Simulation summary

According to DFT-r2SCAN, CoSi$_2$ (space group Fm$\bar{3}$m) (fluorite structure, P = −2 GPa, (001)[110] shear, remaining stress components relaxed, shear stress and strain measured from the hydrostatically stretched reference) (remark: not checked against measurements; approximate; only a few wavevectors were tested) has a true stress at the first instability (by a soft phonon) of 9.62 GPa and an engineering shear strain at the first instability of 11.5 %.